According to ωB97M-V//ωB97X-D3(BJ), anion dissociation (RuOCl3⁻ → RuOCl2⁻ + Cl, gas phase) (remark: not checked against measurements) has a fragmentation energy at 0 K of 3.13 eV.